Calculated properties

Task: estimate the r²SCAN on HSE06 geometries result for interstitial W in monoclinic HfO2 (space group P21/c) (charge +1, spin 1/2, about C1 symmetry, nucleus: Hf with 7 O at 2.10 to 2.26 Å and 1 W at 2.84 Å, 2.84 Å from the atom with the most spin) (remark: hardly checked against measurements for such a metal; the isotropic part lacks core polarization).
Answer: ¹⁷⁷Hf Fermi contact hyperfine interaction -6.23 MHz and dipolar ¹⁷⁷Hf hyperfine coupling constant T (A∥ = a<sub>iso</sub> + 2T) -0.37 MHz